First-principles data

- ZnVNbTi [P4mm, no. 99]: r2SCAN meta-GGA magnitude of the Nb quadrupole coupling constant 49.3 MHz, position of the highest-frequency peak in the niobium NQR spectrum 8.22 MHz, main component V$_{zz}$ of the EFG tensor at V 2.36 ×10²¹ V/m², electric field gradient asymmetry η at the vanadium nucleus 0.00, magnitude of the V quadrupole coupling constant 2.96 MHz, position of the highest-frequency peak in the vanadium NQR spectrum 0.635 MHz
- ZnTa$_{4}$Si [P4/mcc, no. 124]: r2SCAN meta-GGA magnitude of the Zn quadrupole coupling constant 7.83 MHz, position of the highest-frequency peak in the zinc NQR spectrum 2.35 MHz, main component V$_{zz}$ of the EFG tensor at Si 4.17 ×10²¹ V/m², electric field gradient asymmetry η at the silicon nucleus 0.00
- Ga$_{2}$Au$_{7}$Ca$_{2}$ [C2/m, no. 12]: r2SCAN meta-GGA magnitude of the Ga quadrupole coupling constant 41.2 MHz, position of the highest-frequency peak in the gallium NQR spectrum 20.6 MHz
- LaCr6S8 [R-3]: r2SCAN meta-GGA magnitude of the Cr quadrupole coupling constant 8.82 MHz, position of the highest-frequency peak in the chromium NQR spectrum 4.45 MHz
- AlTa$_{5}$Ge$_{2}$ [I4/mcm, no. 140]: r2SCAN meta-GGA magnitude of the Ge quadrupole coupling constant 37.2 MHz, position of the highest-frequency peak in the germanium NQR spectrum 6.06 MHz
- ZnMnO$_{5}$As [Pnma, no. 62]: r²SCAN+U magnitude of the Mn quadrupole coupling constant 13.7 MHz, position of the highest-frequency peak in the manganese NQR spectrum 3.64 MHz, main component V$_{zz}$ of the EFG tensor at As -2.77 ×10²¹ V/m², electric field gradient asymmetry η at the arsenic nucleus 0.70, magnitude of the As quadrupole coupling constant 20.8 MHz, position of the highest-frequency peak in the arsenic NQR spectrum 11.2 MHz
- BiSn$_{3}$Rh$_{4}$La$_{2}$ [P-4m2, no. 115]: r2SCAN meta-GGA magnitude of the Bi quadrupole coupling constant 334 MHz, position of the highest-frequency peak in the bismuth NQR spectrum 55.6 MHz
- GaRh$_{4}$As [Pmc2$_{1}$, no. 26]: r2SCAN meta-GGA magnitude of the As quadrupole coupling constant 44.4 MHz, position of the highest-frequency peak in the arsenic NQR spectrum 22.6 MHz